DFT results

crystal & theory & remark & result \\
\hline
Pd diffusion in bulk hcp Ru & GGA-PBEsol & the same calculation in r2SCAN missed its lab check & Q = E$_f$ + E$_m$ (E$_f$ = 0 if no defect must form) 5.29 eV \\
C diffusion in the Σ9 symmetric tilt grain boundary of fcc Ir with (114) boundary plane and [1$\bar{1}$0] tilt axis & RPBE & the same calculation in r2SCAN missed its lab check & Q = E$_f$ + E$_m$ along [1$\bar{1}$0] (E$_f$ = 0 if no defect must form) 0.64 eV; Q = E$_f$ + E$_m$ along [22$\bar{1}$] (E$_f$ = 0 if no defect must form) 2.12 eV; activation energy in the easiest direction minus the bulk value -0.85 eV; ΔQ + E$_{seg}$ for the direction of lowest activation energy, with ΔQ = Q$_{gb}$ − Q$_{bulk}$ -2.41 eV \\